{"formula": "dicobalt hexacarbonyl tert-butylacetylene adsorbed on Si(100)-(2×1), with one H on each dimer atom", "case": "coverage 0.42 × 10¹⁴ cm⁻², molecular state", "xc": "r2SCAN+rVV10", "shortest nonbonded distance from adsorbate H to surface H [Å]": 2.07}